First-principles data

formula	symmetry	system	method	result	measured
trigonal TiSn2S6	P-31m, #162	-	HSE06+D3(BJ)	calculated lowest direct bandgap 1.100 eV; G_VRH 26.69 GPa; isotropic Young's modulus in the Voigt–Reuss–Hill (VRH) scheme 66.49 GPa; elastic tensor component C11 138.8 GPa; elastic tensor component C12 41.65 GPa; elastic tensor component C13 15.09 GPa	-
SrMgO2	P3121	on the lattice of BaMgO2	r²SCAN+D3(BJ)-ATM	calculated lowest direct bandgap 3.551 eV	-
In3Ga2AlP6	C222	-	GGA-PBEsol	calculated lowest direct bandgap 1.153 eV	-
β-white P	-	at 1 GPa	DD-r²SCANH	calculated lowest direct bandgap 3.921 eV	P (fibrous red phosphorus, P-1) at ambient pressure: band gap = 1.9 eV
orthorhombic Ca2PtO4	Pbam, #55	-	revM11	calculated lowest direct bandgap 8.773 eV	-
orthorhombic Mg2TiO4	Pbam, #55	-	HSE	calculated lowest direct bandgap 4.262 eV	-
monoclinic Rb2SeBr4I2	C2/m, #12	-	GW (G0W0 from HSE06)	calculated lowest direct bandgap 3.198 eV	-
rhombohedral Be2Zn3Se4Te	R3m, #160	-	r²SCANh	calculated lowest direct bandgap 2.640 eV	-